Simulation summary

| Compound | Symmetry | Case | Functional | Remark | Result |
|---|---|---|---|---|---|
| AlBN$_{2}$ | - | 2D form | PBE+D3 | - | lowest zone-centre optic mode frequency (negative when imaginary) 190.9 cm^-1 |
| Na$_{6}$GeO | P$\bar{6}$m2, no. 187 | - | SevenNet-l3i5 (machine-learned potential) | - | lowest zone-centre optic mode frequency (negative when imaginary) -205.4 cm^-1 |
| Zn$_{7}$S$_{3}$Se$_{2}$Te$_{2}$ | Imm2, no. 44 | - | SevenNet-l3i5 (machine-learned potential) | - | lowest zone-centre optic mode frequency (negative when imaginary) 33.67 cm^-1 |
| Ra$_{2}$SrP$_{2}$O$_{8}$ | R$\bar{3}$m, no. 166 | - | PET-MAD-S 1.6 (machine-learned potential) | - | lowest zone-centre optic mode frequency (negative when imaginary) -54.38 cm^-1 |
| LuAgS$_{2}$ | I4$_{1}$/amd, no. 141 | +1.6% biaxial strain in (100), no Poisson relaxation | PBEsol | - | lowest zone-centre optic mode frequency (negative when imaginary) -38.55 cm^-1 |
| InAlPAs | R3m | - | MACE-MPA-0 (machine-learned potential) | - | lowest zone-centre optic mode frequency (negative when imaginary) 79.06 cm^-1 |
| indium gallium aluminum antimonide (InGaAl₂Sb₄) | P4̄m2, No. 115 | - | LDA | - | lowest zone-centre optic mode frequency (negative when imaginary) 41.22 cm^-1 |
| Mn2SSe | P3m1 | - | PET-OMat-S (machine-learned potential) | not the ground state | lowest zone-centre optic mode frequency (negative when imaginary) 60.89 cm^-1 |
| VTaSi4 | C2/m | - | SevenNet-0 (machine-learned potential) | - | lowest zone-centre optic mode frequency (negative when imaginary) 120.8 cm^-1 |
| Li$_{2}$TaNbO$_{6}$ | R3, no. 146 | pressurized to 4 GPa | PBEsol | - | lowest zone-centre optic mode frequency (negative when imaginary) 151.3 cm^-1; ε$_{∞}$ (isotropic average) 5.423; orientationally averaged refractive index in the long-wavelength limit 2.329; extraordinary minus ordinary refractive index 0.010 |
| alpha-sodium disulfide | - | pressurized to 2 GPa | PET-OMAD-S (machine-learned potential) | - | lowest zone-centre optic mode frequency (negative when imaginary) 62.13 cm^-1 |
| In$_{2}$Al$_{5}$Sb$_{7}$ | I$\bar{4}$m2, no. 119 | - | SevenNet-l3i5 (machine-learned potential) | - | lowest zone-centre optic mode frequency (negative when imaginary) 26.62 cm^-1 |
| ordered Sc$_{0.75}$Al$_{0.25}$N | P4/mmm, no. 123 | - | BLYP | - | lowest zone-centre optic mode frequency (negative when imaginary) -163.5 cm^-1 |
| ordered ZnS$_{0.5}$Se$_{0.5}$ | P3m1, no. 156 | +1% biaxial strain parallel to (0001) | Stillinger-Weber (force field) | - | lowest zone-centre optic mode frequency (negative when imaginary) 97.93 cm^-1 |
| MoRu | P$\bar{6}$m2, no. 187 | - | PBEsol | - | lowest zone-centre optic mode frequency (negative when imaginary) 134.7 cm^-1 |
| YScInN$_{3}$ | Imm2, no. 44 | - | PBEsol | - | lowest zone-centre optic mode frequency (negative when imaginary) 119.8 cm^-1; ε$_{∞}$ (isotropic average) 9.530; orientationally averaged refractive index in the long-wavelength limit 3.087 |
| RhPtCd$_{4}$ | I4/mmm, no. 139 | - | PBE | - | lowest zone-centre optic mode frequency (negative when imaginary) 22.88 cm^-1 |
| zinc-blende InP | F-43m | +1.2% shear strain between [110] and [001] | PET-MAD-S 1.6 (machine-learned potential) | - | lowest zone-centre optic mode frequency (negative when imaginary) 290.2 cm^-1 |
| MgGa$_{5}$P$_{4}$ | R3m, no. 160 | - | SevenNet-0 (machine-learned potential) | - | lowest zone-centre optic mode frequency (negative when imaginary) 26.59 cm^-1 |
| ordered NiGe$_{0.5}$Si$_{0.5}$ | Pmn2$_{1}$, no. 31 | - | PET-OMat-S (machine-learned potential) | - | lowest zone-centre optic mode frequency (negative when imaginary) 122.1 cm^-1 |
| wurtzite gallium arsenide | P6$_{3}$mc, no. 186 | +2% biaxial strain parallel to (10$\bar{1}$0) | MACE-MPA-0 (machine-learned potential) | - | lowest zone-centre optic mode frequency (negative when imaginary) 59.31 cm^-1 |
| titanium orthosilicate | P2, no. 3 | - | rigid-ion Morse (force field) | - | lowest zone-centre optic mode frequency (negative when imaginary) 31.95 cm^-1 |
| Mg$_{4}$TiN$_{4}$ | P$\bar{4}$3m, no. 215 | in the Mg$_{4}$ZrN$_{4}$ lattice | PET-MAD-S 1.6 (machine-learned potential) | - | lowest zone-centre optic mode frequency (negative when imaginary) 187.6 cm^-1 |
| Ca2VN3 | C2/c | at 4 GPa | PBEsol | - | lowest zone-centre optic mode frequency (negative when imaginary) 78.39 cm^-1; ε$_{∞}$ (isotropic average) 7.174; orientationally averaged refractive index in the long-wavelength limit 2.678 |
| Mg$_{2}$ZnO$_{3}$ | P$\bar{3}$m1, no. 164 | - | PBEsol | - | lowest zone-centre optic mode frequency (negative when imaginary) 142.7 cm^-1; ε$_{∞}$ (isotropic average) 3.720; orientationally averaged refractive index in the long-wavelength limit 1.929; extraordinary minus ordinary refractive index -0.021 |
| germanium selenide | - | 2D form, +1.5% in-plane biaxial strain | PET-OMAD-S (machine-learned potential) | - | lowest zone-centre optic mode frequency (negative when imaginary) 73.68 cm^-1 |
| zinc tin nitride | P3m1, no. 156 | - | PET-OMAD-S+D3(BJ) (machine-learned potential) | - | lowest zone-centre optic mode frequency (negative when imaginary) 86.91 cm^-1 |
| PbSnTe$_{2}$ | P4/mmm, no. 123 | uniaxial strain ∥ [100]: -0.75% | PET-MAD-S 1.6 (machine-learned potential) | - | lowest zone-centre optic mode frequency (negative when imaginary) -45.89 cm^-1 |
| ordered In$_{0.5}$Ga$_{0.5}$Sb | P3m1, no. 156 | -1% biaxial strain parallel to (0001) | PET-OMat-S+D3(BJ) (machine-learned potential) | - | lowest zone-centre optic mode frequency (negative when imaginary) 25.87 cm^-1 |
| HfGeSi | Fdd2, no. 43 | - | optB88-vdW | - | lowest zone-centre optic mode frequency (negative when imaginary) 103.3 cm^-1 |
| YAu$_{2}$ | I4/mmm, no. 139 | in the ScAu$_{2}$ lattice | PBEsol | - | lowest zone-centre optic mode frequency (negative when imaginary) 116.0 cm^-1 |
| In$_{6}$SbAs$_{2}$P$_{3}$ | P31m, no. 157 | +1% biaxial strain parallel to (0001) | GFN1-xTB (tight binding) | - | lowest zone-centre optic mode frequency (negative when imaginary) 25.37 cm^-1 |